Task: estimate the PBEsol, with independent particles result for ScRu3Al2 (P-3m1) (gap: HSE06, wavelength: 193, period: 100, width: 30, height: 150).
Answer: n_film(193 nm) 1.45 and film k at 193 nm 2.06

Task: estimate the r²SCAN, with independent particles result for Ba2C6CaN6O6 (R-3) (gap: own, wavelength: 193, period: 100, width: 30, height: 150).
Answer: n_film(193 nm) 1.58 and film k at 193 nm 1.06

Q: What does r²SCAN+rVV10, with independent particles give for C5Ca4CoNi2 (C2/m) (gap: own, wavelength: 193, period: 100, width: 30, height: 150)?
A: The n_film(193 nm) is 1.69 and the film k at 193 nm is 1.26.

Q: What does PBEsol, with independent particles give for Zr4CuP (P4/mcc) (gap: HSE06, wavelength: 193, period: 100, width: 30, height: 150)?
A: The n_film(193 nm) is 1.64 and the film k at 193 nm is 2.19.

Q: What does r²SCAN with the gap of G0W0 from r²SCAN, with independent particles give for ordered BaHf0.5Ti0.5O3 (Fm-3m) (gap: G0W0, wavelength: 193, period: 100, width: 30, height: 150)?
A: The n_film(193 nm) is 1.81 and the film k at 193 nm is 0.73.

Task: estimate the r²SCAN+U, with independent particles result for CuV2O6 (P-1) (gap: own, wavelength: 193, period: 100, width: 30, height: 150).
Answer: n_film(193 nm) 1.80 and film k at 193 nm 1.54

Q: What does r²SCAN with the gap of HSE06, with independent particles give for chalcopyrite AlCuSe2 (I-42d) (gap: HSE06, wavelength: 193, period: 100, width: 30, height: 200)?
A: The n_film(193 nm) is 2.91 and the film k at 193 nm is 1.01.

Task: estimate the r²SCAN+rVV10, with independent particles result for Al5Se8 (F-43m) (gap: HSE06, wavelength: 193, period: 100, width: 30, height: 300).
Answer: n_film(193 nm) 2.57 and film k at 193 nm 2.31

Task: estimate the r²SCAN+U, with independent particles result for AlV3O6 (C2) (gap: own, wavelength: 193, period: 100, width: 30, height: 150).
Answer: n_film(193 nm) 2.57 and film k at 193 nm 0.70

Q: What does PBEsol, with independent particles give for C2FeMg (Amm2) (gap: HSE06, wavelength: 193, period: 100, width: 30, height: 150)?
A: The n_film(193 nm) is 1.71 and the film k at 193 nm is 1.27.

Task: estimate the r²SCAN, with independent particles result for IrAl3 (P63/mmc) (gap: HSE06, wavelength: 193, period: 100, width: 30, height: 150).
Answer: n_film(193 nm) 2.32 and film k at 193 nm 2.98

Q: What does r²SCAN+rVV10, with independent particles give for As3GaIn2 (I-4m2) (gap: own, wavelength: 193, period: 100, width: 30, height: 150)?
A: The n_film(193 nm) is 1.25 and the film k at 193 nm is 2.52.